Computed values

We ran PBEsol on rescaled r²SCAN geometries on an additional O atom in a-Ta4N5 (one simulation cell, energetically preferred site, three Ta atoms at 1.95, 2.15 and 2.36 Å, ZPE neglected) (remark: not checked against measurements; a most stable site has a host atom moved to another place, and a lower one may have been missed; a learned potential made the glass) and found that its solution energy per atom at the most stable site relative to triplet O2 gas is -4.24 eV.